Computed values

formula & case & theory & remark & result \\
\hline
a free-standing (111) film of 5 cation layers cut from polar orthorhombic (Pca21) ZrO2 & polar axis c, with 1 H2O taken up on each face per 46 Å² cell & r²SCAN+rVV10 & not checked against measurements; it may have no barrier to the lower form; only metastable & average M–O_2c bond length on the negative polar face 2.00 Å; mean Bader charge on O atoms coordinated to 2 cations on the negatively poled surface -1.27 e; average M–O_3c bond length on the negative polar face 2.14 Å; mean Bader charge on O atoms coordinated to 3 cations on the negatively poled surface -1.33 e; average M–O_4c bond length on the negative polar face 2.20 Å; mean Bader charge on O atoms coordinated to 4 cations on the negatively poled surface -1.34 e \\
slab model of the orthorhombic Pca21 Hf$_{0.5}$Zr$_{0.5}$O$_2$ (001) surface (free-standing, 5 cation layers) & polar axis c, Hf and Zr in alternate planes, bare, faces named by its polarization as cut & r²SCAN+rVV10 & not checked against measurements; the film left that phase as it relaxed, and what it became depends on the search & ⟨M–O⟩ bond length of 2-coordinated O at the positive polar (P⁺) termination 2.03 Å; avg. Bader charge of O (CN = 2, +P surface) -1.27 e; ⟨M–O⟩ bond length of 3-coordinated O at the positive polar (P⁺) termination 2.07 Å; avg. Bader charge of O (CN = 3, +P surface) -1.30 e; ⟨M–O⟩ bond length of 4-coordinated O at the positive polar (P⁺) termination 2.25 Å; avg. Bader charge of O (CN = 4, +P surface) -1.36 e \\
a free-standing (001) film of 6 cation layers cut from polar orthorhombic (Pca21) HfO2 & polar axis c, 1×2 cell, with 1 × (O²⁻ added on the positive face and O²⁻ taken off on the negative face) per 52 Å² cell & r²SCAN+rVV10 & not checked against measurements & ⟨M–O⟩ bond length of 2-coordinated O at the positive polar (P⁺) termination 1.98 Å; avg. Bader charge of O (CN = 2, +P surface) -1.26 e; ⟨M–O⟩ bond length of 4-coordinated O at the positive polar (P⁺) termination 2.23 Å; avg. Bader charge of O (CN = 4, +P surface) -1.37 e \\